| formula | symmetry | system | theory | remark | result |
|---|---|---|---|---|---|
| Mo(111) with adsorbed HBr | - | - | rev-vdW-DF2 | this method missed its lab check on binding energies | harmonic free energy of adsorption at 10 Pa (200 °C) 0.58 eV; harmonic free energy of adsorption at 10 Pa (300 °C) 0.79 eV; harmonic free energy of adsorption at 10 Pa (400 °C) 0.99 eV |
| Ag at the Σ13 (320)[001] symmetric tilt grain boundary in fcc Cu | - | on a Cu site at a distance of 1.7 Å from the grain boundary plane, 1 solute atom per 0.69 nm² of boundary | r2SCAN | this method missed its lab check | segregation energy from a substitutional site in bulk Cu (negative if bound) -0.33 eV |
| rupture of the Hf–O linkage of HfF₃–OSi(OH)₃ (a molecular model of hafnium silicate) on reaction with HCl in water | - | 3 additional explicit water molecules, 1 M preassociated etchant, incoming ligand binds to the metal first | B3LYP-D4/C-PCM | this method missed its lab check; the metal has fewer neighbors than in many solids, so may react far more easily than its film; the metal may hold too few waters; ωB97M-V's barriers on metals are below measured ones; forms with a further bridge, which can be much lower, were left out | Gibbs energy rise at 25 °C (between the two points that set ωB97M-V's barrier) 46.3 kJ/mol |
| 4H-SiC | - | nearest-neighbor Si_C–Hᵢ pair, 4H polytype, charge +1, Cs symmetry, local vibrational mode: the highest of 3, mainly a stretch of Si-H | r2SCAN | - | isotope shift of the harmonic wavenumber (D in place of the defect's H) -612.2 cm-1; harmonic H/D wavenumber ratio (D in place of the defect's H) 1.389; isotope shift of the harmonic wavenumber (³⁰Si in place of ²⁸Si at a Si 1.48 Å from the defect's H) -2.3 cm-1 |
| Si–Rb pair (neutral atoms, isolated) | - | lowest electronic state found, head-on collision, vs. center-of-mass energy | scalar-relativistic PBE0 | not checked against measurements | distance of closest approach (at 1 eV) 2.218 Å; distance of closest approach (at 3 eV) 1.967 Å; distance of closest approach (at 10 eV) 1.639 Å; distance of closest approach (at 30 eV) 1.346 Å; distance of closest approach (at 100 eV) 1.031 Å; distance of closest approach (at 300 eV) 0.744 Å |
| GaN (wurtzite), In content 33.3% of cation sites | - | (0001) film, biaxial strain ε = +2%, one quasi-random cation arrangement in a Ga₃₂In₁₆N₄₈ cell | r2SCAN+rVV10 | - | mean Bader charge of Ga 1.65 e; mean Bader charge of In 1.56 e; mean Bader charge of N -1.62 e |
| α-quartz SiO2 | P3221 | interstitial N, net spin 0 μB at charge +1 and 1 μB at charge 0 | HISS | such values missed their lab check | vertical emission energy if radiative (electron capture at charge +1) 4.37 eV; vertical photoionization energy (electron release from charge 0) 7.80 eV; vertical emission energy if radiative (hole capture at charge 0) 1.18 eV; vertical photoionization energy (hole release from charge +1) 4.61 eV |
| single Mo adatom on Pb-substituted Ta(110) (Pb in 1/4 of the top layer) | - | - | r2SCAN+rVV10 | the adatom is metastable, as it's lower once it enters or rearranges the surface; the added element's arrangement is assumed | distance to the nearest Ta atom (at its lowest site) 2.51 Å; height above the clean surface's outermost atom (at its lowest site) 1.11 Å; Bader charge (at its lowest site) -0.39 e; magnitude of its Hirshfeld spin moment (at its lowest site) 0.00 μB |
| AlN | - | N_Al defect, charge -1, spin 1/2, about Cs symmetry, nucleus: N with 1 N at 1.45 Å and 3 Al at 1.92 to 2.06 Å, 1.45 Å from the atom with the most spin, mean of 2 alike | HSE06 | - | net p spin on the atom (in its PAW sphere) 0.057 electrons |
| O at the (11-21)[1-100] symmetric tilt grain boundary in hcp Ru | - | 1.19 solute atoms per nm² | RPBE | the same calculation in r2SCAN missed its lab check | segregation energy from its most stable site in bulk Ru (negative if bound) (most stable site) -0.56 eV |
| HfO₂(1̄11) (monoclinic, clean surface) | - | ordered monolayer of the thiol C6H6S (R-SH → RS* + H*, R = phenyl, H* on a surface anion), Γ = 2.29 molecules nm⁻², 1/cell | optB88-vdW on rev-vdW-DF2 geometries | this kind of calculation missed its lab check; such changes were mostly too negative | change in work function on coating (the step in the vacuum level, with no band bending) -0.73 eV |
| amorphous indium gallium oxide with an atomic In:Ga ratio of 1:2 | - | In atom (with a share of the trapped electrons; neighbours O at 2.07, 2.08, 2.11 and 2.19 Å; nearest metal In at 3.15 Å; 3.18 Å from the defect) at interstitial H (charge -1; as a hydroxyl; nearest metals In at 2.4 Å, In at 2.7 Å, In at 2.7 Å, In at 2.8 Å and In at 3.0 Å) | LAK ΔSCF on r2SCAN geometries | not checked against measurements; a learned potential made the glass; it may ionize in a larger cell; metals trap two of the electrons, and in HSE06 such forms are almost never as stable as charge +1; includes a lasting rearrangement of the glass; without the cell's charged background, about 0.2 eV higher per unit of positive charge | core-level In 3d binding-energy shift (relative to its element's mean in the defect-free film) -0.28 eV |
| amorphous In-Ga-Zn-O (In:Ga:Zn = 1:3:2) | - | In atom (neighbours O at 2.06, 2.08, 2.12, 2.14 and 2.32 Å; nearest metal In at 3.24 Å; 4.77 Å from the defect) at an O vacancy (charge +1; the missing O was bonded to 2 Ga and 1 Zn; nearest metals Ga at 1.7 Å, Ga at 1.7 Å, Zn at 2.6 Å, Ga at 3.3 Å and Zn at 3.5 Å) | HSE06 on r2SCAN geometries | a learned potential made the glass; this form is never the stable one in HSE06 | net s spin on the atom (in its PAW sphere) 0.003 electrons; net p spin on the atom (in its PAW sphere) 0.002 electrons; net d spin on the atom (in its PAW sphere) 0.001 electrons |
| monoclinic (P21/c) Hf0.5Zr0.5O2 | - | clamped to the polar phase's (111) plane at +1% biaxial strain, in its own lowest orientation, one quasi-random Hf16Zr16O64 cell | LDA | not checked against measurements | mean static permittivity (at fixed strain) 19.6; static permittivity normal to the film (at fixed strain, with its long axis at about 55° to the film's normal, its twofold axis at about 55° to the film's normal and the normal within its obtuse angle) 20.5; mean optical permittivity 5.34; lowest principal static permittivity (at fixed strain) 17.0; middle principal static permittivity (at fixed strain) 20.2; highest principal static permittivity (at fixed strain) 21.5 |
| a single Cu adatom on bare CoSi2(111), ending in a Si-Co-Si trilayer | - | - | rev-vdW-DF2 | the same calculation in r2SCAN+rVV10 missed its lab check on metal adatoms | adsorption energy from the free atom (negative if bound) -4.058 eV |
| gas-phase reaction Hf(N(CH3)2)3Cp + SiH3OH → Hf(N(CH3)2)3(OSiH3) + CpH | - | second reactant: a molecular model of a lone silanol, in its smallest model; surface modeled: silica | ωB97X-D3(BJ) | - | Hf-O distance (new bond in the first product) 1.98 Å; Hf-O Mayer bond order (new bond in the first product) 0.93; Hirshfeld charge on the Hf in the first product 0.75 e; H-C distance (new bond in the second product) 1.11 Å; H-C Mayer bond order (new bond in the second product) 0.92 |
| near-interfacial V_O in model 2 of an amorphous SiO₂/InGaZnO₄ bilayer, both layers amorphous | - | 4.2 Å into a-InGaZnO₄ from interface 1, 3 Ga neighbors, EF = E_VBM(a-InGaZnO₄), O₂ molecule reference | HSE06 | one site in one model; includes a wider rearrangement of the stack; not converged with the cell's size; a lower structure may be missing; not checked against measurements | formation energy (charge +2) -1.04 eV |
| the reaction CH3F* → CH3* + F* on Si-terminated NiSi2(111) | - | - | harmonic transition-state theory on optB88-vdW//rev-vdW-DF2 | the same calculation in rev-vdW-DF2 missed its lab check on barriers; a structure isn't fully relaxed | log10 of the forward rate constant in s⁻¹ (200 °C) 6.2; log10 of the forward rate constant in s⁻¹ (300 °C) 7.3; log10 of the forward rate constant in s⁻¹ (400 °C) 8.0; log10 of the backward rate constant in s⁻¹ (300 °C, per site at unit coverages) -15.1; log10 of the reaction probability per collision from the gas (300 °C) -4.9 |
| formation of the Cu(CO)⁺/Cl⁻ ion pair in electron collisions with free CuCl(CO) molecules | - | - | r2SCAN-D4//ωB97X-D3(BJ) | not checked against measurements | thermochemical threshold energy at 0 K 8.58 eV |
| CH2CHCHCH2O adsorbed on Ir(211) | - | - | RPBE//rev-vdW-DF2 | the same calculation in rev-vdW-DF2 missed its lab check | formation energy (against CH4(g), H2O(g) and H2(g)) 3.68 eV |
| Hf(OtBu)4 adsorbed on hydroxylated anatase TiO2(001), with 4.7 terminal OH per nm² | - | 0.39 intact molecules per nm² | RPBE-D3//r2SCAN+rVV10 | not checked against measurements; the real surface's reconstruction is left out; at best metastable, as a reacted form is lower in r2SCAN+rVV10 | adsorption energy (negative if bound) -1.44 eV |
| the gas-phase reaction [Sn(OiPr)4]2 → 2 Sn(OiPr)4 | - | - | r2SCAN-D4//PBE0-D3(BJ) | not checked against measurements | dissociation enthalpy at 298 K 135.2 kJ/mol |
| a stack of monoclinic HfO2(010) between Mo(110) electrodes | - | - | LAK | one small model of the interface | number of Bader electrons gained by the electrode per interface area -1.82 per nm² |
| elementary step NH(ads) + O(ads) → OH(ads) + N(ads) on Rh(111) | - | - | harmonic transition-state theory on optB88-vdW//rev-vdW-DF2 | the same calculation in rev-vdW-DF2 missed its lab check on barriers | log10 of the forward rate constant in s⁻¹ (200 °C, per site at unit coverages) -2.4; log10 of the forward rate constant in s⁻¹ (300 °C, per site at unit coverages) 0.3; log10 of the forward rate constant in s⁻¹ (400 °C, per site at unit coverages) 2.3; log10 of the backward rate constant in s⁻¹ (300 °C, per site at unit coverages) 3.2 |
| Hf₂PbC MAX phase | - | (0001) surface orientation, in-plane transport direction orthogonal to [112̄0], no grain boundaries, purely diffuse surface scattering | r2SCAN + a Boltzmann size-effect model | not checked against measurements; its bulk resistivity comes from a calculation that missed its lab check | square-wire resistivity at 295 K (5 nm wide) 26.0 μΩ cm; square-wire resistivity at 295 K (10 nm wide) 19.3 μΩ cm; square-wire resistivity at 295 K (20 nm wide) 15.8 μΩ cm |
| melt-quenched amorphous InGaZnO₄ (quench rate 270 K/ps) | - | Ga atom (bonded to 4 O; 3.01 Å from the defect) at interstitial H (charge +1; as a hydroxyl; nearest metals Zn at 2.5 Å, Zn at 2.5 Å, In at 2.7 Å, Ga at 3.0 Å and Ga at 3.0 Å) | HSE06 on r2SCAN geometries | such values missed their lab check; a learned potential made the glass | quadrupole coupling C_Q of ⁷¹Ga -7.1 MHz |
| gas-phase reaction Hf(N(CH3)2)4 → HfH(N(CH3)2)3 + CH3NCH2 | - | - | transition-state theory on PBE0-D3(BJ) with Lindemann falloff | the same calculation in ωB97M-V missed its lab check on main-group rates; the saddle lies below the separated products | log10 of the rate constant in s⁻¹ (300 °C, in 100 Pa of N2) -4.2 |
| gas-phase reaction e + TaH₂F → TaH₂ + F⁺ + 2e | - | - | CCSD(T)//ωB97X-D3(BJ) | not checked against measurements; a ground state's spin is unsure | thermochemical threshold energy at 0 K 24.23 eV |
| AlN (wurtzite), Y content 16.7% of cation sites | - | (0001) film, biaxial strain ε = 0%, one quasi-random cation arrangement in an Al₄₀Y₈N₄₈ cell | r2SCAN+rVV10 | this method missed its lab check | optical permittivity perpendicular to c 4.72; optical permittivity along c 4.85 |
| the gas-phase reaction [ZrPh4]2 → 2 ZrPh4 | - | - | a collision-limit estimate on ωB97M(2)//PBE0-D3(BJ) | not checked against measurements | log10 of an upper bound on the high-pressure rate constant in s⁻¹ (200 °C) 10.2; log10 of an upper bound on the high-pressure rate constant in s⁻¹ (300 °C) 12.4 |
| amorphous In2O3 | - | In atom (bonded to 5 O; 2.70 Å from the defect) at an O vacancy holding two H (charge +2; as one H on metal and a hydroxyl; the missing O was bonded to 4 In; nearest metals In at 2.1 Å, In at 2.5 Å, In at 2.8 Å, In at 2.9 Å and In at 3.5 Å) | HSE06 on r2SCAN geometries | such values missed their lab check, which had only other elements; a learned potential made the glass | quadrupole coupling C_Q of ¹¹⁵In -247 MHz |
| reaction MoO₂Cl₂(g) + SiH₄(g) → MoO₂(SiH₃)Cl(g) + HCl(g) | - | - | r2SCAN-D4//ωB97X-D3(BJ) | not checked against measurements | activation enthalpy at 298 K (from separated reactants, singlet path) 153.2 kJ/mol |